Within harmonic transition-state theory on r2SCAN+rVV10//rev-vdW-DF2, I transfer to the surface, SiI₂OC(CH₃)(CHC(CH₃)(O))* → SiIOC(CH₃)(CHC(CH₃)(O))* + I*, on Co/Si-terminated CoSi(100) (remark: the same calculation in rev-vdW-DF2 missed its lab check on barriers; an adsorbate has partly split; only an estimate, as no saddle converged; the slab's lower magnetic state isn't used) is found to have a log10(kf/s⁻¹) at 200 °C of 10.9, a log10(kf/s⁻¹) at 300 °C of 11.1 and a log10(kf/s⁻¹) at 400 °C of 11.3.